DFT results

With PET-MAD-S 1.6 (machine-learned potential), we obtain for ScZr₃In₃ (P6₃/m) a formation energy of -0.3 eV per atom.
With hybrid DFT (HSE06), we obtain for Cd replacing Mg in MgPt₃ (Cmmm) (1 in 8) a density of states within about 0.4 eV of the Fermi level of 0.540 states/eV per atom.
Calculations on the (11-20) surface of Ta2Nb2CN (P3m1) (4.7 Å film) with DFT (r2SCAN) yield a mean distance to the nearest neighbour of 2.078 Å, a distance between the film's outermost nuclei of 3.002 Å and a shortest distance between two atoms of 1.991 Å.
With DFT (PBEsol), we obtain for Nb replacing Hf in Hf₂InN (P6₃/mmc) (1 in 16) a density of states within about 0.4 eV of the Fermi level of 0.351 states/eV per atom.
With PBEsol+D3(BJ), we obtain for the (100) surface of In2AlAsSb2 (I-4m2) (6.6 Å film) an ionization potential of 4.7 eV.
Calculations on the (100) In₂GaAs₃ surface (Cmc2₁) (12.3 Å film) with r2SCAN+D3(BJ) yield an ionization potential of 5.2 eV.
With HSE12s, we obtain for RhAgP₂O₈ (C2/m) a largest spin moment on one atom of 0.641 μB.
With GAM, we obtain for the (100) Pt₈Ni surface (I4/mmm) (12.3 Å film) a density of states within about 0.2 eV of the Fermi level of 1.610 states/eV per atom, a spin polarisation near the Fermi level of -37.85 % and a largest spin moment on one atom of 0.947 μB.